* diamond cubic Si [Fd-3m], interstitial H next to interstitial O, charge -1, Cs symmetry, local vibrational mode: the 4th highest of 5, a bend or wag of H across its bond to Si: r²SCAN ν_harm 787 1/cm, wavenumber ν̃ in the harmonic approximation for ²H on the defect's H site 570 1/cm
* amorphous SiO₂ with 4.1 OH/nm², gain peak (mostly the antisymmetric C-H stretch of CH3 bonded to N) in the infrared difference spectrum (after less before, reacting groups only, field normal to the surface, 20 cm-1 line width) of the step O-H* + SiMe3(NMe2) → O-SiMe2(NMe2)* + CH4, cell covering 1.5 square nanometres: r²SCAN+rVV10 (remark: such values missed their lab check in r2SCAN+rVV10; one small patch, and a learned potential made the glass; noisy force constants; the product may have lower forms) ν̃_harm 3107 1/cm
* β-Si3N4(0001) with 6.0 NH2 and 6.0 NH per nm², band of the twist of NH2 bonded to two Si (mixed with the Mo-N stretch of N bonded to Mo and Si; one mode per cell) at the reacting site before the step N-MoCl4* + NH3 → N-MoCl3(NH2)* + HCl (earlier: MoCl5 binds at N-H and loses Cl as HCl; one surface proton had also moved), 1.5 nm² cell: rev-vdW-DF2 (remark: such values missed their lab check in r2SCAN+rVV10) ν̃_harm 1107 1/cm
* hydroxylated monoclinic HfO2(-111), with 2.3 terminal OH and 2.3 bridging OH per nm², band of the O-H stretch of hydrogen-bonded OH bonded to two Hf (one mode per cell) at the reacting site before the step Mo(CO)6 → Mo(CO)5* + CO, 1.3 nm² cell: rev-vdW-DF2 (remark: such values missed their lab check in r2SCAN+rVV10) ν̃_harm 2949 1/cm